Simulation summary

[r2SCAN+rVV10] non-crystalline Nb₂O₅, reaction Nb-O + CH3OH → Nb-OCH3 + H-O of one molecule with one Nb-O bond, representative scissile bond of 2.05 Å, attacked Nb center 7-fold coordinated by O, departing O 2-fold by Nb with a bond angle of 110° (remark: this method missed its lab check on reaction energies; a learned potential made the glass; other bonds change too; the search is unsure in glasses with a metal; the attacked bond doesn't fully break): reaction energy relative to the gas-phase molecule and the pristine glass (negative = exothermic) = 0.04 eV
[rev-vdW-DF2] surface dissociation step Hf(NH₃)I₃* + * → Hf(NH₃)I₂* + I* on Hf/N-terminated HfN(100) (remark: this method puts whole depositions too far uphill): reaction energy for separately adsorbed reactants and products = 0.10 eV
[optB88-vdW//rev-vdW-DF2] CH₃N(C)CH₂CH(CH₃)O* dissociation to CH₃N(C)CH₂C(CH₃)O* + H* at the (111) surface of nickel (remark: not checked against measurements): reaction energy for separately adsorbed reactants and products = 0.41 eV
[r2SCAN+rVV10//rev-vdW-DF2] H₂O* dissociation to OH* + H* on O/Rh(211) with 7.5 O atoms/nm², in-plane cell area 1.07 nm² (remark: not checked against measurements; the slab's lower magnetic state isn't used): reaction energy for separately adsorbed reactants and products = 0.04 eV
[rev-vdW-DF2//r2SCAN+rVV10] amorphous Si3N4 with 4.3 F and 4.3 NH per nm², etch step (*N)2(*NH)SiF + HCl(g) → (*N)(*NH)SiClF + *NH (HCl breaking the Si-N back bond (to *N)), at the Si that starts bonded to F at 1.59, N at 1.69, N at 1.80 and N at 1.84 Å, whose 1.80 Å bond breaks, 1.16 nm² cell (remark: not checked against measurements; a ligand bridges two atoms, which the equation doesn't show; its edge-sharing tetrahedra may be unusually reactive; one patch of a glass that a learned potential made; one site of one small amorphous model; the surface is metastable, as it has a lower form): product energy relative to the separated reactants = 0.35 eV
[ωB97M-V//r2SCAN+rVV10] α-cristobalite SiO₂(101) with 4.9 single Si-OH groups per nm², reaction O-AlEt2* + O3 → O-AlEt(CH2CH2-OOOH)* (oxidant's insertion; following O-H* + AlEt3 → O-AlEt2* + C2H6; the grafted Al is bonded to one O and one OH of the surface), A = 1.63 nm² per surface cell (remark: not checked against measurements): reaction energy from separated reactants to product = -2.31 eV, best-site reaction energy, separated reactants to product (best of the sites found) = -2.81 eV
[r2SCAN+rVV10//rev-vdW-DF2] Al(CH₃)BrCl* dissociation to Al(CH₃)Cl* + Br* on the (110) face of Al-terminated D0₂₃ (ZrAl3-type) ZrAl₃ (remark: this method puts whole depositions too far uphill): reaction energy for separately adsorbed reactants and products = -0.05 eV
[r2SCAN+rVV10//rev-vdW-DF2] decomposition of adsorbed SiClOCH(CH₃)₂ to adsorbed CH₃CH(CH₃)O and adsorbed SiCl on Si/Ti-terminated Ti₅Si₃(0001) (remark: not checked against measurements; run without spin, with rev-vdW-DF2's change with spin added; the program warned about an electronic state): reaction energy for separately adsorbed reactants and products = -0.65 eV
[rev-vdW-DF2] reaction HfCp2Cl* → HfCp2* + Cl* on Si-terminated HfSi(210) (axes b < c < a) (remark: this method puts whole depositions too far uphill): reaction energy for separately adsorbed reactants and products = 0.74 eV
[rev-vdW-DF2] reaction PtO(Cp)* → PtO* + (Cp)* on Pt(111) (remark: this method puts whole depositions too far uphill; an adsorbate's ring lies on the surface, and has nearly left its metal): reaction energy for separately adsorbed reactants and products = -0.30 eV
[rev-vdW-DF2//r2SCAN+rVV10] hydroxylated rutile SnO₂(110) at terminal and bridging OH coverages of 4.7 and 4.7 per nm², reaction O-H* + Sn(OMe)4 → O-Sn(OMe)3* + MeOH (first ligand exchange), A = 1.29 nm² per surface cell (remark: not checked against measurements; sensitive to the slab's thickness): reaction energy for the lowest-energy site found, between separated reactants and separated products = -0.90 eV
[RPBE//rev-vdW-DF2] reaction SiH₄* → SiH₃* + H* on Ni-terminated δ-Ni₂Si(100) (axes b < a < c) precovered with 5.7 CO per nm², in-plane cell area 1.05 nm² (remark: not checked against measurements; the layer rearranges into a higher form than its reference, and a lower one may exist; it may split as it lands): reaction energy for separately adsorbed reactants and products = 0.12 eV
[optB88-vdW//rev-vdW-DF2] the reaction Al(N(CH3)2)I2* → Al(N(CH3)2)I* + I* on Al/Cu-terminated θ-CuAl2(101) (remark: this method puts whole depositions too far uphill): reaction energy for separately adsorbed reactants and products = 0.07 eV
[rev-vdW-DF2] SiBr₃N(CH₃)₂* → N(CH₃)₂* + SiBr₃* on the Si-terminated ZrSi₂(021) surface (c < a < b) (remark: not checked against measurements): reaction energy for separately adsorbed reactants and products = -1.39 eV
[PBE0-D3(BJ) on r2SCAN+rVV10 geometries] a-SiOCN containing 11 at.% H (Si₄₀O₄₀N₁₈C₁₀H₁₄ cell), reaction Si-N + CH3OH → Si-OCH3 + H-N of one molecule with one Si-N bond, arithmetic mean across 3 typical bonds (remark: the same calculation in r2SCAN+rVV10 missed its lab check on reaction energies; the glass is a bond-switching model; at some sites the attacked bond doesn't fully break): reaction energy relative to the gas-phase molecule and the pristine glass (negative = exothermic) = 1.20 eV
[HSE06-D3(BJ)//r2SCAN+rVV10] H-covered Si₀.₅Ge₀.₅(100) surface (2×1, 1 H on each dimer atom), etch step (*GeH)(*Si)2SiH + H(g) → (*Si)2SiH2 + *GeH• (H• breaking the Si-Ge dimer bond, from the Si side), at a site with one Si that starts bonded to H at 1.49, Si at 2.35, Si at 2.36 and Ge at 2.46 Å, whose 2.46 Å bond breaks, 1.22 nm² cell (remark: not checked against measurements; one random arrangement of the alloy): product energy relative to the separated reactants = -1.42 eV